compound & space group & theory & formation energy [eV/atom] \\
\hline
LuNaSSe & I4_1md, tetragonal & GGA-PBE & -1.7 \\
PtTaRu2 intermetallic & Fm-3m, cubic & SCAN & -0.1 \\